Within HSE06, Ti2GeO6 (C2) is found to have a calculated smallest direct gap of 5.11 eV and a ρ of 3.27 g/cm³.